DFT results

With BEEF-vdW, we obtain for rutile TiO2 (P42/mnm) an E − E_anatase of 23.89 meV/atom.